With r²SCAN on r²SCAN+rVV10 geometries, we obtain for a surface Ru atom (bonded to 9 Ru, and to Cl of the adsorbate; level with the adsorbate-free surface's top heavy atom; one of 4 alike) beside intact adsorbed MoCl5 on pristine ruthenium (0001) substrate (coverage 0.99 × 10¹⁴ cm⁻²) an atoms-in-molecules (AIM) charge on Ru in the ground state of 0.06 e and a final-state Bader charge of Ru, including the core-hole charge of -0.21 e.

Calculations on boron replacing silicon (B_Si) in hafnium(IV) silicate (I41/amd) (q = -1) with DFT-r2SCAN yield a 2-atom average of the O net atomic charge (Bader) at 5.0 Å from the defect center of -1.49 e.

With scalar-relativistic CCSD(T), we obtain for a neutral Ni atom interacting with a neutral Ta atom in vacuum (most stable electronic state found, E = 0 for the dissociated atoms) (remark: not checked against measurements; less sure, as one determinant describes the pair poorly) a two-body interaction energy at 0.8 Å separation of 390.1 eV and a two-body interaction energy at 0.9 Å separation of 223.6 eV.

Calculations on the gas-phase dissociative ionization e⁻ + GaMe2(OSiMe3) → GaMe(OSiMe3) + CH3⁺ + 2 e⁻ with r²SCAN-D4//ωB97X-D3(BJ) (remark: not checked against measurements) yield a thermochemical onset at 0 K of 13.06 eV.

With RPBE + defect scattering theory, we obtain for phosphorus at a substitutional site (P_Mo) in molybdenum (Im-3m) a dilute-limit defect resistivity per at.% of 6.73 μΩ cm per at.%.

Calculations on the gas-phase reaction WOCl4(SMe2) → WOCl4 + Me2S with PBE0-D3(BJ) yield an interatomic distance from tungsten to the sulfur atom of the leaving ligand in the reactant of 2.885 Å, a total Wiberg-Mayer bond order to the dissociating ligand of 0.24, a relaxed force constant of the breaking bond of 43 N/m, an atoms-in-molecules (AIM) charge on the leaving ligand in the reactant of 0.11 e and a non-ZPE-corrected dissociation energy to fragments in their unrelaxed geometries of 95 kJ/mol.

Calculations on a Ga atom (bonded to 4 O; 3.74 Å from the defect) at an O vacancy holding one H (charge +1; as H on metal; the missing O was bonded to 2 In and 1 Ga; nearest metals Ga at 1.8 Å, In at 2.1 Å, In at 2.2 Å, Ga at 3.1 Å and Ga at 3.2 Å) in amorphous multicomponent oxide with In, Ga and Zn cations in a mole ratio of 1:3:2 with DFT-r2SCAN (remark: such values missed their lab check; a learned potential made the glass) yield a gallium-71 quadrupolar coupling C_Q of 15.6 MHz and an EFG asymmetry parameter η of 0.86.

With RPBE, we obtain for interstitial F in Ni2Si (Pnma) (remark: not checked against measurements) a formation energy above that of the most favorable F site, at the Ni-rich extreme where the formation energy of a native defect falls to zero of 1.48 eV, a formation energy above that of the most favorable F site, at the Si-rich extreme where the formation energy of a native defect falls to zero of 1.80 eV and a formation energy relative to the most stable F site, at the midpoint of the chemical potential range of 1.29 eV.

With rev-vdW-DF2, we obtain for an adlayer of N(CH3)2 on Si-terminated C49-TiSi2(021) (axes a < c < b) (1.36 nm² cell) (remark: not checked against measurements) an average formation energy ΔE_form per adsorbed species at 0.7 adsorbates/nm², with gaseous CH4, NH3 and H2 as references of 0.66 eV, an average formation energy ΔE_form per adsorbed species at 1.5 adsorbates/nm², with gaseous CH4, NH3 and H2 as references of 0.69 eV, an average formation energy ΔE_form per adsorbed species at 2.2 adsorbates/nm², with gaseous CH4, NH3 and H2 as references of 0.88 eV, an average formation energy ΔE_form per adsorbed species at 2.9 adsorbates/nm², with gaseous CH4, NH3 and H2 as references of 0.98 eV, an average formation energy ΔE_form per adsorbed species at 3.7 adsorbates/nm², with gaseous CH4, NH3 and H2 as references of 1.08 eV and an average formation energy ΔE_form per adsorbed species at 4.4 adsorbates/nm², with gaseous CH4, NH3 and H2 as references of 1.17 eV.

With DFT-r2SCAN, we obtain for the (11-24)[1-100] symmetric tilt grain boundary in AlB2-type TiB2 (remark: not checked against measurements; a lower structure may exist) a γGB of 3.534 J m⁻² and an excess volume per unit area of 0.43 Å.

With DFT (LDA), we obtain for wurtzite ZnO containing 50 at.% magnesium relative to total cations ((0001) film, -1% biaxial strain, Zn24Mg24O48 SQS cell, homogeneous polarization switching via the h-BN-like structure) a spontaneous polarization Ps (half the switched charge along c) of 87.4 μC/cm².

With B2GP-PLYP-D3(BJ)//ωB97X-D3(BJ), we obtain for gaseous Fe(CO)(NO)⁻ (singlet, anion of: carbonyl(nitrosyl)iron) (remark: the triplet is spin-contaminated, so the true gap may differ much) an electronic energy of the triplet state with respect to the singlet state of 0.37 eV.

Calculations on the PH3⁺ + W(CO)2 + 2e⁻ fragmentation channel of gas-phase W(CO)2(PH3) under electron impact with CCSD(T)//ωB97X-D3(BJ) (remark: not checked against measurements; some of this molecule's thresholds have a large triples correction) yield a thermochemical onset at 0 K of 11.89 eV.

With r²SCAN-D4//PBE0-D3(BJ), we obtain for the gas-phase reaction CuCl(C2H4) → CuCl + C2H4 (remark: this method missed its lab check) a DH_298 (bond dissociation enthalpy) of 198.6 kJ/mol.

With r²SCAN with HSE06 band edges, we obtain for a tantalum interstitial defect (Ta_i) in α-aluminium oxide (remark: a lower state may be missing; spin-orbit coupling matters here, and is left out; less sure for a partly filled d or f shell; a charge may not be stable; the host's gap may be too narrow) a charge-state transition level (3-/2-) referenced to the VBM of 8.10 eV and a charge-state transition level (3-/2-) under the CBM of 0.01 eV.

Calculations on the aqueous conversion of [Co(C2H3O2)(H2O)5]⁺ (octahedral, quartet, ligand bound by 1 carboxyl O) to [Co(C2H3O2)(H2O)4]⁺ (octahedral, quartet, ligand bound by 2 carboxyl O) (balanced by liquid water; ligand, in any protonation state: acetate) with r²SCAN-D4/SMD//B3LYP-D4 with no outer waters (remark: not checked against measurements) yield a change in standard Gibbs free energy at 25 °C of 2.9 kJ/mol.

With PBE0-D3(BJ)//ωB97X-D3(BJ), we obtain for gaseous IrI4⁺ (singlet, cation of: iridium tetraiodide) an electronic energy of the triplet state with respect to the singlet state of 0.48 eV.

With PBE0-D3(BJ), we obtain for the gas-phase reaction Ta(NtBu)(OH)3 → Ta(NtBu)(OH)2 + OH (remark: not checked against measurements) a DH_298 (bond dissociation enthalpy) of 511.3 kJ/mol and a ΔS_rxn at 298 K and 1 bar of 191 J/(mol K).

With scalar-relativistic r²SCAN, we obtain for a neutral Kr atom interacting with a neutral Os atom in vacuum (lowest electronic state obtained, classical binary collision, repulsive part of the potential only, osmium on krypton at rest, incident energy in the lab frame) (remark: not checked against measurements) a nuclear contribution to the stopping cross section at 327 eV of 691 eV Å², a nuclear contribution to the stopping cross section at 981 eV of 1350 eV Å², a nuclear contribution to the stopping cross section at 3270 eV of 2540 eV Å² and a nuclear contribution to the stopping cross section at 9810 eV of 4220 eV Å².

With DFT-r2SCAN, we obtain for L21 Cu2ScAl (remark: not checked against measurements) an EPC constant λ of 0.304, a transport e-ph coupling strength λtr of 0.317 and an ω_log of 15.2 meV.

With r²SCAN+rVV10, we obtain for antipolar orthorhombic (Pbca) Hf0.5Zr0.5O2 with Y on 12.5% of the cation sites, Ge on 6.25% of the cation sites and compensating vacancies on 3.12% of the O sites (stress-free, one quasi-random Hf13Zr13Y4Ge2O62 cell) a mean Bader charge on Y atoms of 2.25 e, a mean Bader charge on Hf atoms of 2.72 e, a mean Bader charge on Zr atoms of 2.68 e, a mean Bader charge on Ge atoms of 2.48 e and a mean Bader charge on O atoms of -1.36 e.

Calculations on gaseous dmamp (name: 1-dimethylamino-2-methyl-2-propoxyl radical) with ωB97M-V without VV10//ωB97X-D3(BJ) (remark: not checked against measurements) yield an average static electronic dipole polarizability of 14.6 Å^3.

With optB88-vdW//rev-vdW-DF2, we obtain for C2H4 on Ir(111) with 7.8 preadsorbed CH per nm² (surface cell area 1.03 nm²) (remark: the same calculation in rev-vdW-DF2 missed its lab check on clean surfaces) an adsorption energy, with more negative values meaning stronger binding of -0.92 eV and a change in E_ads with respect to the pristine surface (positive = less strongly bound) of 0.43 eV.

With PBE0-D3(BJ)/SMD//B3LYP-D4 with 12 explicit outer waters, we obtain for the aqueous equilibrium [Si(OH)4] + C6H6O2 ⇌ [Si(C6H5O2)(OH)3] + H2O (ligand, in any protonation state: catecholate) (remark: not checked against measurements, and ωB97M-V/SMD's mean absolute error on binding constants is 1.8 log units) a log10(Keq) at T = 25 °C of -3.7.

With DFT-r2SCAN, we obtain for interstitial F next to interstitial H in monoclinic HfO2 (P21/c) (charge +1, C1 symmetry, local vibrational mode: the 3rd highest of 3, a bend or wag of H across its bond to O) (remark: may lie within the host's longitudinal optical band) a mode kinetic energy fraction on the defect H of 0.83 and a modal KE fraction (O neighbour, 0.97 Å from defect H) of 0.05.

With PBE0-D3(BJ), we obtain for the gas-phase reaction SiH3(iBu) → SiH2 + isobutane a reaction enthalpy change, ΔH_rxn (298 K) of 231.5 kJ/mol and a ΔS_rxn at 298 K and 1 bar of 142 J/(mol K).

With DFT-r2SCAN, we obtain for silicon(IV) oxide (P3121) (low-quartz structure, stretched by the same strain along both in-plane axes of (0001), thickness free to change) a minimum acoustic tensor eigenvalue ρv² under 22% biaxial strain of 24.3 GPa and a minimum acoustic tensor eigenvalue ρv² under 32% biaxial strain of 37.1 GPa.

Calculations on monoclinic (P21/c) Hf0.5Zr0.5O2 with Gd on 6.25% of the cation sites and F on 3.12% of the anion sites (stress-free, one quasi-random Hf15Zr15Gd2O62F2 cell) with r²SCAN+rVV10 yield a one third of the trace of the static dielectric tensor at fixed strain of 18.3, a smallest principal static relative permittivity, strain-clamped of 15.3, a median principal value of the static relative permittivity tensor, constant strain of 19.0 and a highest principal component of the static clamped-strain permittivity of 20.6.

With PBEsol on HSE06 geometries, we obtain for a nitrogen interstitial defect (N_i) in elemental silicon (charge 0, spin 1/2, about Cs symmetry, nucleus: Si with 1 N at 1.78 Å and 4 Si at 2.33 to 2.65 Å, 2.65 Å from the atom with the most spin) (remark: rough, as it's sensitive to the k-mesh; the isotropic part lacks core polarization) an isotropic hyperfine constant a(²⁹Si) of -22.8 MHz and an axial spin-dipolar term b of the ²⁹Si A-tensor (A∥ = a_iso + 2b) of -1.14 MHz.

Calculations on the gas-phase reaction Zr(MeCp)2Me(OMe) + H2O → Zr(MeCp)2Me(OH) + MeOH with ωB97M(2)//PBE0-D3(BJ) (remark: not checked against measurements) yield a reaction enthalpy change, ΔH_rxn (298 K) of 12.5 kJ/mol.

Calculations on polar orthorhombic (Pca21) Hf0.5Zr0.5O2 with Mg on 3.12% of the cation sites and compensating vacancies on 1.56% of the O sites (on a (001) polar-phase template at 0% epitaxial strain, in its own energetically favored orientation, one Zr16Hf15MgO63 quasirandom configuration) with r²SCAN+rVV10 (remark: not checked against measurements) yield an energy difference from the polar Pca2_1 film, E − E_film(Pca2_1) of 0.0 meV per formula unit.

With r²SCAN with spin–orbit coupling, we obtain for LiSr2Ge3 (Fddd) (relaxed using the r2SCAN functional, a the shortest axis and c the longest) (remark: its Fermi surface is small, so slight doping could change this greatly) a ballistic conductance per unit area across the (001) plane of 0.0337 ×10¹⁵ S/m², a ballistic conductance per unit area across the (100) plane of 0.0368 ×10¹⁵ S/m², a ballistic conductance per unit area across the (010) plane of 0.0555 ×10¹⁵ S/m², a ballistic conductance per unit area across the (110) plane of 0.0440 ×10¹⁵ S/m², a ballistic conductance per unit area across the (101) plane of 0.0367 ×10¹⁵ S/m² and a ballistic conductance per unit area across the (011) plane of 0.0487 ×10¹⁵ S/m².